Calculated properties

| formula | space group | system | method | remark | result |
|---|---|---|---|---|---|
| baddeleyite-type HfO₂ | - | N_{O} center, on the O site with 3 Hf neighbours at a mean 2.08 Å, net spin 0 μB at charge +5 and 1 μB at charge +4 | HISS | it has rearranged away from the named sites; an unsure charge correction | configuration coordinate displacement ΔQ for the +5/+4 transition 2.83 amu^½ Å; maximum atomic displacement between charge states +5 and +4 0.24 angstrom |
| InGaZnO₄ | P2/m, monoclinic | (V_{O} + V_{Zn}) complex, with its cations ordered, on the O site with 2 Ga + 2 Zn neighbours at a mean 1.99 Å, net spin 1 μB at charge +1 and 0 μB at charge 0 | DFT-HSE06 | one charge is never the lowest (negative U) | configuration coordinate displacement ΔQ for the +1/0 transition 2.59 amu^½ Å; maximum atomic displacement between charge states +1 and 0 0.11 angstrom |
| alpha-quartz SiO2 | P3221 | Cd on Si's site, net spin 0 μB at charge 0 and 1 μB at charge -1 | DFT-HSE06 | it has rearranged away from the named sites | configuration coordinate displacement ΔQ for the 0/-1 transition 16.26 amu^½ Å; maximum atomic displacement between charge states 0 and -1 1.73 angstrom |
| c-Si | - | (As_{Si} + C_{Si}) complex, net spin 0 μB at charge +1 and 1 μB at charge 0 | DFT-r2SCAN | the pair isn't bound at some charges | configuration coordinate displacement ΔQ for the +1/0 transition 3.40 amu^½ Å; maximum atomic displacement between charge states +1 and 0 0.50 angstrom |
| interstitial H near the interface of SiO2 on the polar faces of GaN | - | 2.2 Å into the GaN from interface 2, the N face, (000-1), of GaN against SiO2, bonded to 1 N at charge +1, bonded to 3 Ga at charge -1 | DFT-HSE06 | one site in one model; this method missed its lab check; includes rebonding | configuration coordinate displacement ΔQ for the +1/-1 transition 8.9 amu^½ Å |
| β-Si3N4 | P63/m | Os on Si's site, net spin 0 μB at charge -2 and 1 μB at charge -3 | DD-r²SCAN | one charge is never the lowest (negative U); the spin is unsure | configuration coordinate displacement ΔQ for the -2/-3 transition 2.52 amu^½ Å; maximum atomic displacement between charge states -2 and -3 0.36 angstrom |
| monoclinic Ga₂O₃ | - | Ag_{Ga} center, on the Ga site with 6 O neighbours at a mean 2.00 Å, net spin 1 μB at charge +1 and 2 μB at charge 0 | DD-r²SCAN | - | configuration coordinate displacement ΔQ for the +1/0 transition 1.90 amu^½ Å; maximum atomic displacement between charge states +1 and 0 0.14 angstrom |
| alpha-Al₂O₃ | R-3c, rhombohedral | Ca_{Al} center, net spin 1 μB at charge 0 and 0 μB at charge -1 | DFT-r2SCAN | - | configuration coordinate displacement ΔQ for the 0/-1 transition 1.05 amu^½ Å; maximum atomic displacement between charge states 0 and -1 0.09 angstrom |
| zinc blende Si₀.₅Ge₀.₅ | - | Cd_{Si} center, an ordered alloy, net spin 1 μB at charge -1 and 0 μB at charge -2 | HISS | - | configuration coordinate displacement ΔQ for the -1/-2 transition 1.83 amu^½ Å; maximum atomic displacement between charge states -1 and -2 0.10 angstrom |
| an O vacancy near the interface of orthorhombic Hf0.5Zr0.5O2(100) on amorphous SiO2 | - | 5.8 Å into the amorphous SiO2 from interface 2, at a site bonded to 2 Si | DFT-HSE06 | one site in one model; this method missed its lab check; includes rebonding | configuration coordinate displacement ΔQ for the +2/0 transition 9.9 amu^½ Å |
| O_i near the a-Al₂O₃/a-InGaZnO₄ interface | - | 0.8 Å into the amorphous InGaZnO4 from interface 1, bonded to 1 O at charge +2, bonded to 1 Al + 1 Ga + 1 Zn at charge -2 | DFT-HSE06 | one site in one model; includes a wider rearrangement of the stack; the defect moves or rebonds away from this site; not converged with the cell's size; this method missed its lab check; includes rebonding | configuration coordinate displacement ΔQ for the +1/-2 transition 36.1 amu^½ Å |
| cubic GaAs | - | Niᵢ center, net spin 1 μB at charge +1 and 0 μB at charge 0, in a metastable form at charge 0 | DD-r²SCAN | - | configuration coordinate displacement ΔQ for the +1/0 transition 10.74 amu^½ Å; maximum atomic displacement between charge states +1 and 0 1.35 angstrom |